Formula & Symmetry & Case & Theory & Surface energy γ [J/m^2] \\
\hline
KY2CuS4 & Cmcm & (100) surface, ending in KY2CuS4 over KY2CuS4 & r²SCAN & 0.9 \\
Pd3Ge(130) & Cmcm & terminated by Ge over Pd & r²SCAN & 1.2 \\
platinum diarsenide(100) & Pa-3 & terminated by As over Pt & r²SCAN & 1.2 \\
MgCu2-type SrAl2(110) & - & terminated by a half-occupied layer of Al over SrAl & r²SCAN & 0.9 \\
chalcopyrite BeSiAs2(101) & - & terminated by a half-occupied layer of As over Be & r²SCAN & 1.2 \\
CsBa2Cr2F11 & I4/mmm & (001) surface, ending in half a plane of CsF over Cr & r2SCAN+U & 0.5 \\
In2Se5(010) & Cc & terminated by Se over Se and Se & r2SCAN+rVV10 & 0.4 \\
Ti5NbC5(010) & C2/m & terminated by Ti5NbC5 over Ti5NbC5 & r²SCAN & 1.7 \\
Sb4(P2Se6)3(100) & P2_1/c & terminated by Se (out of 3 Se) over Sb, P, Se, 2 Se (out of 3 Se) and Se & r2SCAN+rVV10 & 0.4 \\
MgWRu2(110) & Fm-3m & terminated by MgWRu2 over MgWRu2 & r²SCAN & 2.6 \\
gadolinium orthosilicate(001) & C2/c & terminated by Gd over O & r²SCAN & 1.3 \\
ottemannite ditin trisulfide(001) & - & terminated by S over Sn & r2SCAN+rVV10 & 0.2 \\
MnPdSi(10-10) & P-62m & terminated by Mn over Si & r²SCAN & 1.7 \\
FeCoSn2(100) & P2/m & terminated by a half-occupied layer of FeCo over 3 Sn & r²SCAN & 1.2 \\
SnP4O12(001) & Pbcn & terminated by O (out of 3 O) over O, O, a half-occupied layer of P, P, O, 2 O (out of 3 O) and Sn & r²SCAN & 0.7 \\
Y6MgIn5(010) & Cmmm & terminated by Y2In over In & r²SCAN & 0.9 \\
alpha-PbAlO(BO3) & - & (100)-oriented surface, terminated by O (out of 3 O) over B, 2 O (out of 3 O) and O & r²SCAN & 1.0 \\
BaNd2CoS5 & I4/mcm & (101) surface, ending in half a plane of S over Nd & r²SCAN & 0.8 \\
LiZnN & F-43m & (110) surface, ending in LiZnN over LiZnN & r²SCAN & 1.2 \\
Zr4GaSi(100) & I422 & terminated by 2 Zr over GaSi & r²SCAN & 2.4 \\
calcium arsenate fluoride(100) & P-1 & terminated by a half-occupied layer of Ca over 2 O, O and Ca3As3O4F & r²SCAN & 0.7 \\
AuIn4S3(001) & Pmmn & terminated by In over Au & r2SCAN+rVV10 & 0.7 \\
Ni7Pt & Fm-3m & (110) surface, ending in half a plane of Ni over Ni3Pt & r²SCAN & 2.4 \\
C5H9ErN2O8(100) & C222_1 & terminated by a half-occupied layer of H6C4 over 2 H & r2SCAN+rVV10 & 0.3 \\